Calculated properties

formula	space group	functional	electronic permittivity	lowest optical vibration at Γ [cm⁻¹]	highest vibration at Γ, with the longitudinal shift [cm⁻¹]
Be3CaO7Te	No. 186	DFT (r2SCAN)	3.53	-131	1013